Calculated properties

We ran PBEsol on Rh5Si3 in Pbam and found that its density of electronic states g(E) within roughly 0.4 eV on either side of the Fermi level is 0.475 states/eV per atom.

We ran r²SCAN on FeCo$_4$Pt$_5$ in Pmmm, orthorhombic and found that its mean atomic volume is 13.5 Å³ per atom.

We ran r2SCAN+D3(BJ) on Cs$_5$H$_4$Br in C2/m, monoclinic and found that its mean atomic volume is 35.2 Å³ per atom.

When the (11-20) WMo$_2$CrN$_4$ surface in P-6m2, hexagonal (4.2 Å thick layer) is calculated with r²SCAN, the mean nearest-neighbour distance is 2.006 angstrom, the distance between the top and bottom atomic planes of the slab is 2.707 angstrom and the shortest nearest-neighbor distance is 1.934 angstrom.